Simulation summary

Crystal, Symmetry, Method, Mean first-shell distance at the S site [Å]
Bi2S3, P21/m, r2SCAN, 2.856
monoclinic As3PS6, #6, r²SCAN+D3(BJ), 2.623
monoclinic TiS2 (titanium sulfide), #14, r2SCAN, 2.494